gaseous MoCl2(PMe3)2⁺, quartet, cation of: dichlorobis(trimethylphosphine)molybdenum by r²SCAN-D4//ωB97X-D3(BJ) (remark: a ground state's spin is unsure) => change in electronic energy from quartet to doublet 0.06 eV
gaseous Ti(NEtMe), name: (ethylmethylamido)titanium by r²SCAN-D4//ωB97X-D3(BJ) (remark: the doublet is spin-contaminated, so the true gap may differ much; a ground state's spin is unsure) => change in electronic energy from quartet to doublet 0.42 eV
gaseous MoCpF⁺, quartet, cation of: (cyclopentadienyl)fluoromolybdenum by B2GP-PLYP-D3(BJ)//ωB97X-D3(BJ) (remark: the doublet is spin-contaminated, so the true gap may differ much) => change in electronic energy from quartet to doublet 0.35 eV
gaseous Mo(CO)2(NH3)⁺, quartet, cation of: amminedicarbonylmolybdenum by r²SCAN-D4//ωB97X-D3(BJ) (remark: a ground state's spin is unsure) => change in electronic energy from quartet to doublet -0.01 eV
gaseous Mo(iPrCp)2⁺, quartet, cation of: bis(isopropylcyclopentadienyl)molybdenum by r²SCAN-D4//ωB97X-D3(BJ) => change in electronic energy from quartet to doublet 0.24 eV
gaseous MoHCl3⁻, quartet, anion of: trichlorohydridomolybdenum by PBE0-D3(BJ)//ωB97X-D3(BJ) (remark: the doublet is spin-contaminated, so the true gap may differ much) => change in electronic energy from quartet to doublet 0.53 eV
gaseous Rh(O)H⁺, quartet, cation of: hydridooxorhodium by PBE0-D3(BJ)//ωB97X-D3(BJ) (remark: the doublet is spin-contaminated, so the true gap may differ much) => change in electronic energy from quartet to doublet 0.33 eV
gaseous Nb(OEt)2, name: diethoxoniobium by PBE0-D3(BJ)//ωB97X-D3(BJ) (remark: the doublet is spin-contaminated, so the true gap may differ much) => change in electronic energy from quartet to doublet 0.55 eV
gaseous ReI4, name: rhenium tetraiodide by B2GP-PLYP-D3(BJ)//ωB97X-D3(BJ) => change in electronic energy from quartet to doublet 0.03 eV
gaseous WCl2(NH2), name: amidodichlorotungsten by r²SCAN-D4//ωB97X-D3(BJ) (remark: the doublet is spin-contaminated, so the true gap may differ much) => change in electronic energy from quartet to doublet 0.37 eV
gaseous NbF⁺, quartet, cation of: niobium monofluoride by PBE0-D3(BJ)//ωB97X-D3(BJ) (remark: the doublet is spin-contaminated, so the true gap may differ much) => change in electronic energy from quartet to doublet 0.60 eV
gaseous MoO(Me-amd), name: (N,N'-dimethylacetamidinato)oxomolybdenum by ωB97M-V//ωB97X-D3(BJ) (remark: the doublet is spin-contaminated, so the true gap may differ much) => change in electronic energy from quartet to doublet 0.40 eV
gaseous W(OH)3, name: trihydroxotungsten by B2GP-PLYP-D3(BJ)//ωB97X-D3(BJ) (remark: a ground state's spin is unsure) => change in electronic energy from quartet to doublet 0.01 eV
gaseous RhBr2, name: rhodium dibromide by ωB97M-V//ωB97X-D3(BJ) (remark: the doublet is spin-contaminated, so the true gap may differ much) => change in electronic energy from quartet to doublet 0.44 eV
gaseous W(OH)2⁻, quartet, anion of: dihydroxotungsten by PBE0-D3(BJ)//ωB97X-D3(BJ) (remark: the doublet is spin-contaminated, so the true gap may differ much) => change in electronic energy from quartet to doublet 0.42 eV
gaseous ZrCp(OH)⁻, quartet, anion of: (cyclopentadienyl)(hydroxo)zirconium by ωB97M-V//ωB97X-D3(BJ) (remark: a ground state's spin is unsure) => change in electronic energy from quartet to doublet -0.18 eV